Task: estimate the DFT-PBEsol result for orthorhombic ordered Ge0.25Si0.75O2 (space group Cmmm) (remark: without LO-TO splitting).
Answer: highest Γ-point phonon frequency 900 cm-1

Task: estimate the DFT (r2SCAN) result for rhombohedral GaBPAs (space group R3m) (+1.2% (0001) biaxial strain) (remark: without LO-TO splitting).
Answer: highest Γ-point phonon frequency 713 cm-1